r2SCAN+rVV10 run on Ge2Se3 [R-3m, no. 166] (remark: metallic, and in good metals electrons carry most of the heat) finished: bulk over shear modulus = 3.21, longitudinal sound speed = 3.16 km/s, transverse sound speed = 1.48 km/s, mean sound speed = 1.67 km/s, Debye temperature = 177 K, minimum lattice thermal conductivity = 0.43 W/(m K)